Simulation summary

Compound	Symmetry	Case	Method	Remark	Effective mass of electrons [mₑ]
vacancy-ordered double perovskite rubidium hexabromostannate	-	-	r2SCAN meta-GGA	-	0.37
HfPb3F10	Pmmm	-	DFT (PBE)	-	0.46
In3B5N8	Pmm2	-	DFT-LDA	-	0.28
ordered Al2S1.5Se1.5	P2/m	-	PBE+D3(BJ)	-	0.29
ZrSn2SiO6	Amm2	on the lattice of Ge2ZrSiO6	r2SCAN meta-GGA	-	0.41
ordered ZrBr2.5Cl1.5	P1	+1.2% biaxial strain in the (010) plane	GLLB-SC	doubtful	3.66
AlGaAsP	Pmm2	-	PBE+D3(BJ)	doubtful	0.37
WMo3Te8	Pmm2	+1.6% biaxial strain in the (010) plane	rev-vdW-DF2	doubtful	0.55
Al2LaScO6	P-3m1	-	r2SCAN meta-GGA	-	2.33
SnSi3O8	P2/m	-1.6% biaxial strain in the (001) plane	DFT (PBEsol)	-	0.45
Al4Ga3YN8	Cm	-	DFT-LDA	-	0.26
Mg2SrF6	P-3m1	-	revPBE+D3(BJ)	-	0.51
Al4GaBN6	Cm	at 6 GPa	DFT (PBE)	-	0.37
PbSnSSe	Pm	-0.75% uniaxial strain along [010]	rev-vdW-DF2	-	0.21
HfSrCO	P3m1	-	SCAN	-	0.44
MgSnGe2N4	Cm	-	vdW-DF	-	0.59
Al2GaInAsP2Sb	Pm	+0.75% shear strain between [001] and [010]	MS2	-	0.18
Ag2Li3F5	Immm	+1.6% biaxial strain in the (001) plane, other dimensions held	PBEsol+D3(BJ)	-	0.85
Cu3TeS3Cl	R3m	-1.6% biaxial strain in the (10-10) plane	LAK	doubtful	0.99
tantalum pentoxide (Ta2O5)	Cm	-0.8% uniaxial strain along [001]	DFT (PBE)	-	2.30
Ti2PbGeO6	P4mm	-	rev-vdW-DF2	-	1.06
AlB3N4	P-6m2	-	DFT-LDA	-	0.65
In3Y2N5	R-3m	-	DFT (PBE)	-	0.15
1:2 ordered perovskite barium calcium tantalate	-	-	DFT-LDA	-	0.58
Al2GaInS6	P-3m1	-	DFT (PBE)	-	0.46
Al3In2P2As3	R3m	-	DFT (PBEsol)	-	0.09
ordered MoS0.25Te1.75	Cm	-	vdW-DF-cx	-	0.65
In2SeS	R3m	-	DFT-LDA	-	0.09
YLa3O6	P3m1	-	DFT (PBE)	doubtful	1.62
SnNa2Se3	P-1	-	DFT-LDA	-	0.20
Al3In2Sc2N7	R3m	-3% biaxial strain in the (0001) plane	DFT (PBEsol)	-	0.47
MoW3S6Se2	Cm	-1.6% uniaxial strain along [001]	rev-vdW-DF2	doubtful	0.51